First-principles data

With DFT-r2SCAN, we obtain for Mo3RuIrPt [Amm2] (-2.4% uniaxial strain along [001]) a lattice constant a of 8.972 Å, a lattice constant b of 2.797 Å, a lattice constant c of 14.11 Å, a density of 14.56 g/cm³, a mean distance to the nearest neighbour of 2.705 Å and a shortest distance from Pt to its first shell of neighbours of 2.740 Å.